First-principles data

bare copper(111), tricarbonyl(trimethylenemethane)ruthenium adsorbed on a full inhibitor layer of butylamine (bound by BuNH2 → C4H10N* + ½ H2; 6.1 per nm²), less one molecule per cell,, 1.48 nm² cell by r2SCAN+rVV10 (remark: not checked against measurements) -> non-dissociative adsorption energy (negative if bound) -0.53 eV
the gas-phase reaction SiH(NMe2)3 + NH3 → Si(NH2)(NMe2)3 + H2 by ωB97M(2)//PBE0-D3(BJ) -> reaction enthalpy at 298 K -53.7 kJ/mol
CaRh2Si2 [I4/mmm, no. 139], r2SCAN structure by r2SCAN + SOC + Boltzmann transport with a constant relaxation time (remark: the same calculation in r2SCAN missed its lab check on Hall coefficients for a constant mean free path; the mean Hall coefficient's sign depends on the scattering that is assumed) -> ordinary low-field Hall coefficient RH for B ∥ a at 295 K (negative for electrons) 3.49 ×10⁻¹⁰ m³/C, low-field ordinary RH (295 K, H ∥ c) -0.321 ×10⁻¹⁰ m³/C, orientationally averaged weak-field ordinary Hall coefficient at 295 K 2.22 ×10⁻¹⁰ m³/C
O2* → 2 O* on the Si-terminated (112) surface of tetragonal MoSi2 with 7.3 preadsorbed O atoms per nm², 1.24 nm² cell by harmonic transition-state theory on rev-vdW-DF2 (remark: this method missed its lab check on clean surfaces' barriers; the surface itself rearranges; the layer rearranges into a lower form than its reference; the layer has a lower arrangement that the search missed; counts from the reactant's rearranged layer; the top may be too high, as its layer is in a higher form than the reactant's; may include a further rebuilding of the surface) -> log10 kb (s⁻¹ per site, unit coverages) at 300 °C -40.9
hydroxylated α-cristobalite SiO2(101) (single silanols, 4.9 OH/nm²), O atom (in C7H11HfO2; bonded to H and Hf; accepting an H bond from O, donating an H bond to O) of the adsorbed product of the step O-Hf(MeCp)2(OMe)* + H2O → O-Hf(MeCp)(OH)(OMe)* + MeCpH (earlier: Hf(MeCp)2Me(OMe) binds at O-H and loses Me as CH4), coverage 0.61 per nm² by r2SCAN ΔSCF on r2SCAN+rVV10 geometries (remark: its lab check passed, but had no case like this; the product may have lower forms) -> O 1s core ionization energy (relative to the vacuum level of the surface with no adsorbate, calibrated using one experimental peak) 537.28 eV, oxygen 1s core-electron binding energy shift (ΔCEBE) from the same level in the substrate -0.69 eV, initial-state component of the O 1s binding energy shift with respect to the substrate line -0.34 eV, screening component of the substrate-referenced oxygen 1s binding-energy shift -0.35 eV
(Y, Sc)-codoped Pbcn HfO2 with 3.12% Y and 3.12% Sc on the cation sublattice and 1.56% compensating vacancies on the O sublattice, stress-free, one quasi-random Hf30YScO63 cell by r2SCAN+rVV10 -> cell volume divided by the number of cation sites 36.33 Å³
(110) surface of niobium carrying 4.9 Cl per nm² on the terrace, etch step *NbCl3 + *Cl → NbCl4(g) (the Nb is an adatom, and takes Cl from the terrace), 1.23 nm² cell by transition-state theory on rev-vdW-DF2//r2SCAN+rVV10 (remark: not checked against measurements; the products lie above the transition state) -> log10(k/s⁻¹) for barrier crossing at 25 °C -0.3, log10(k/s⁻¹) for barrier crossing at 250 °C 5.5, log10(k/s⁻¹) for barrier crossing at 600 °C 8.5
gas-phase reaction Pb(OtBu)4 → Pb(OtBu)3 + OtBu by PBE0-D3(BJ) -> d_reactant(Pb-O), leaving ligand 2.064 Å, total Mayer-Wiberg bond order to the leaving ligand 0.70, relaxed force constant of the bond that breaks 242 N/m, Q_Bader(L), L = leaving ligand, reactant geometry -0.51 e, De (frozen fragment geometries) 222 kJ/mol
an O vacancy near the interface of amorphous HfO2 on amorphous InGa3Zn2O8, 0.7 Å into the amorphous InGa3Zn2O8 from interface 1, at a site bonded to 1 Ga + 1 Hf + 1 Zn by DFT-HSE06 (remark: one site in one model) -> total spin magnetisation in charge state +2 0.00 μ_B, min. Ga-Hf distance across vacancy (charge state +2) 3.19 Å
gas-phase reaction AlH2(MeCp) → AlH + cyclo[C(CH3)CHCH2CHCH] by r2SCAN+rVV10//PBE0-D3(BJ) (remark: the same calculation in ωB97M-V missed its lab check on main-group barriers; the saddle lies below the separated products; a bond opens before this saddle, over an unknown barrier) -> activation enthalpy at 298 K (one step) 195.6 kJ/mol
interstitial O in a stack of amorphous Al2O3 between W(110) electrodes, 3.5 Å inside the electrode from interface 1, 8.8×10¹³ per cm² by LAK (remark: one site in one model; not checked against measurements) -> defect formation energy for electrons exchanged with the electrode Fermi level, with respect to O2 molecules 0.74 eV
substitutional N on the O site in amorphous In-Zn-O (In:Zn = 5:1), at an O site originally bonded to In at 2.04 Å, In at 2.07 Å, In at 2.11 Å by DFT-r2SCAN (remark: a learned potential made the glass; not checked against measurements, and a related check on crystals missed; the RPA puts such levels lower in energy; one site in one model) -> E_CBM - E(-1/+1) -0.21 eV